{"compound": "PtAu", "space_group": "Cmmm", "system": "(100) surface plane, thickness t = 9.7 Å", "method": "WC", "remark": "doubtful: it includes the strain energy of another functional's geometry", "γ_surf [J/m2]": 2.02}
{"compound": "Ti2AlC MAX phase", "space_group": "P63/mmc", "system": "F substituting for C, 1 in 8", "method": "r²SCAN", "ΔE_sub [eV]": -1.19}
{"compound": "CsRbAu2S4", "space_group": "P4/m", "method": "HLE17", "hole effective mass mh* harmonically averaged over directions [m_0]": 1.203}
{"compound": "LaAu10Ag2", "space_group": "P-1", "method": "r²SCAN", "average DOS within approximately ±0.4 eV of the Fermi level [states/eV per atom]": 0.284}
{"compound": "fcc Ir", "space_group": "Fm-3m", "system": "Hf substituting for Ir, 1 in 27", "method": "r²SCAN", "lattice parameter along the a axis [Å]": 3.859, "average of the 12 shortest interatomic distances from the doping site [Å]": 2.725, "change in cell volume per atom [%]": 1.197}
{"compound": "Co2HfSi2", "space_group": "Fmmm", "method": "N12", "average DOS within approximately ±0.4 eV of the Fermi level [states/eV per atom]": 0.574}
{"compound": "HfZr2Pd4As4", "space_group": "P1", "system": "neutral arsenic vacancy (site 2 of 4), supercell of 33 atoms", "method": "HSE06", "average DOS within approximately ±0.4 eV of the Fermi level [states/eV per atom]": 0.210}
{"compound": "RhCo2Ni2Al5", "space_group": "P4/mmm", "method": "mBEEF", "calculated energy gap [eV]": 0.00}
{"compound": "Sr4Zn", "space_group": "I4/mmm", "method": "r²SCAN+rVV10", "average DOS within approximately ±0.4 eV of the Fermi level [states/eV per atom]": 1.030}
{"compound": "CaPt2AuO6", "space_group": "C2/m", "system": "substitutional nitrogen on the oxygen site (3-fold site), 1 of 18 replaced", "method": "PBEsol", "ΔE_sub [eV]": 1.93}
{"compound": "L12 NbRh3", "system": "substitutional palladium on the niobium site, 25% Pd substitution", "method": "HSE06", "average DOS within approximately ±0.4 eV of the Fermi level [states/eV per atom]": 0.649}
{"compound": "L12 Pt3Sn", "space_group": "Pm-3m", "system": "Ni substituting for Sn, 1 in 8", "method": "LDA", "average DOS within approximately ±0.4 eV of the Fermi level [states/eV per atom]": 0.738, "largest on-site spin moment [μ_B]": 0.001}
{"compound": "Cd2Zn3S3Se2", "space_group": "R3m", "system": "(11-20) surface plane, thickness t = 8.0 Å", "method": "r²SCAN", "electron affinity (EA) [eV]": 3.89}
{"compound": "HfTe", "space_group": "P-6m2", "system": "(11-20) surface plane, thickness t = 9.2 Å", "method": "r²SCAN+SOC", "average DOS within approximately ±0.2 eV of the Fermi level [states/eV per atom]": 0.494}
{"compound": "beta-Al2TiO5", "system": "substitutional ruthenium on the titanium site, 1 of 6 replaced", "method": "HSE06", "lattice parameter along the a axis [Å]": 3.603, "b [Å]": 9.352, "c [Å]": 9.634, "average of the 6 shortest interatomic distances from the doping site [Å]": 1.980, "change in cell volume per atom [%]": 0.447}
{"compound": "NiAu3", "space_group": "P4/mmm", "system": "neutral gold vacancy (13-fold site), supercell of 32 atoms", "method": "PBEsol", "remark": "doubtful: the average over energy may be far from the value at the Fermi level itself, and can even change the other way", "average DOS within approximately ±0.4 eV of the Fermi level [states/eV per atom]": 1.063}